Simulation summary

formula & symmetry & theory & optical reflectivity R at 450 nm [%] & optical reflectivity R at 550 nm [%] & optical reflectivity R at 633 nm [%] & optical reflectivity R at 650 nm [%] \\
\hline
Zr6NiAu2 & P-62m & r2SCAN & 53 & 60 & 55 & 55 \\
Zr (zirconium) & Ibam & r2SCAN & 58 & 61 & 61 & 62 \\
La8RhIn2 & C2/m & r2SCAN & 61 & 60 & 61 & 61 \\
Sc2ZrRh3 & P4/mmm & r2SCAN & 32 & 42 & 52 & 53 \\
Sn4SbTe5 & I4/m & r2SCAN+rVV10 & 74 & 75 & 78 & 78 \\
ScNi6Ge6 & Immm & r2SCAN & 46 & 50 & 50 & 51 \\
Fe3Rh & P4/mmm & r2SCAN & 57 & 57 & 54 & 54 \\
La3Ir2 & P-3m1 & r2SCAN & 50 & 47 & 41 & 39 \\
Zr2TaAg & Pmmm & r2SCAN & 52 & 62 & 60 & 60 \\
MgRuB2 & Pnma & r2SCAN & 51 & 50 & 49 & 50 \\
BaAu4In4 & P42/nmc & r2SCAN & 63 & 66 & 65 & 65 \\
Ni2Pt3Ag & P4/mmm & r2SCAN & 64 & 66 & 68 & 68 \\
Zr2NbAl & Cmcm & r2SCAN & 54 & 53 & 54 & 55 \\
Pd3AgZn12 & P4/mmm & r2SCAN & 62 & 68 & 71 & 71 \\
Mg4Ni3Pd & R-3m & r2SCAN & 50 & 54 & 62 & 63 \\
InBi2 & P21/m & r2SCAN+rVV10 & 64 & 67 & 67 & 66 \\